Simulation summary

## Cu2InAlS4 in I-42m
DFT (r2SCAN) results
remark: signs depend on the cell's orientation
linear electro-optic coefficient r41: 0.69 pm/V
linear electro-optic coefficient r63: -0.35 pm/V

## SnP3 in R-3m, holes
r2SCAN+SOC results
remark: The undoped crystal's own electrons and holes change the coefficient by 10 μV/K or more up to 10²¹ per cm³ at 300 K, up to 10²¹ at 600 K and up to 10²¹ at 900 K, and the second set's often at heavier doping and lower temperature too. Those values hang on the overlap, and on giving electrons and holes the same relaxation time. r2SCAN can close a real gap. HSE06 gives these bands no gap
max. power factor/τ (T = 300 K): 0.26 ×10¹⁰ W/(m K² s)
max. power factor/τ (T = 600 K): 1.1 ×10¹⁰ W/(m K² s)
max. power factor/τ (T = 900 K): 2.1 ×10¹⁰ W/(m K² s)

## K2Bi8Se13 in C2/m
r2SCAN+rVV10 results
K RMS displacement per axis at 298 K: 0.155 angstrom
Bi RMS displacement per axis at 298 K: 0.120 angstrom
Se RMS displacement per axis at 298 K: 0.111 angstrom

## orthopyroxene ZnSiO3
hybrid DFT (HSE06) results
electronic dielectric constant: 2.94
n: 1.72
linear birefringence: 0.034
sub-bandgap reflectance: 0.069
electronic polarizability: 5.20 Å³ per formula unit
expt.: ZnSiO3 (amorphous): refractive index = 1.65 (at 589 nm)

## Ba3Cu2Sc2O5S2 in I4/mmm, n-type carriers
HSE06+SOC results
Seebeck coefficient at 600 K and a carrier concentration of 1e+18 cm⁻³: -491 uV/K
Seebeck coefficient at 600 K and a carrier concentration of 1e+19 cm⁻³: -295 uV/K
Seebeck coefficient at 600 K and a carrier concentration of 1e+20 cm⁻³: -116 uV/K

## Ta3B2 in P4/mbm
DFT (r2SCAN) results
Ta RMS displacement per axis at 0 K: 0.024 angstrom
B RMS displacement per axis at 0 K: 0.055 angstrom

## ZnGa2Te3Se in P1
r2SCAN+rVV10 and r2SCAN results
remark: signs depend on the cell's orientation
piezoelectric constant e31: -0.01 C/m2
piezoelectric constant e32: 0.03 C/m2
piezoelectric constant e33: -0.03 C/m2
piezoelectric constant e34: 0.02 C/m2
piezoelectric constant e35: 0.01 C/m2
piezoelectric constant e36: -0.06 C/m2

## Cu2ZnSnTeSe3 in Cm, n-type carriers
HSE06+SOC results
(PF/τ)_max (300 K, abs(S) ≥ 100 μV/K): 2.4 ×10¹⁰ W/(m K² s)
(PF/τ)_max (600 K, abs(S) ≥ 100 μV/K): 9.2 ×10¹⁰ W/(m K² s)
(PF/τ)_max (900 K, abs(S) ≥ 100 μV/K): 20 ×10¹⁰ W/(m K² s)

## ScTi2O5 in Cc
r2SCAN+U and HSE06 results
elastic constant C46: 3.0 GPa

## InSbSe in Cm
r2SCAN+rVV10 and r2SCAN results
remark: signs depend on the cell's orientation
d31: 3.4 pC/N
d32: -0.4 pC/N
d33: -6.4 pC/N
d35: -11.7 pC/N

## BeGeN2 in I-42d, p-type conduction
HSE06+SOC results
Seebeck coefficient at 600 K and a carrier concentration of 1e+18 cm⁻³: 709 uV/K
Seebeck coefficient at 600 K and a carrier concentration of 1e+19 cm⁻³: 511 uV/K
Seebeck coefficient at 600 K and a carrier concentration of 1e+20 cm⁻³: 316 uV/K
Seebeck coefficient at 600 K and a carrier concentration of 1e+21 cm⁻³: 140 uV/K

## BaGa2Se4 in Cccm
r2SCAN+rVV10 results
Ba rms displacement from equilibrium along a, ⟨u_a²⟩^(1/2), at 298 K: 0.141 angstrom
root-mean-square displacement of barium atoms along b at 298 K: 0.108 angstrom
u_rms,∥c(Ba, 298 K): 0.110 angstrom
Ga rms displacement from equilibrium along a, ⟨u_a²⟩^(1/2), at 298 K: 0.091 angstrom
root-mean-square displacement of gallium atoms along b at 298 K: 0.118 angstrom
u_rms,∥c(Ga, 298 K): 0.122 angstrom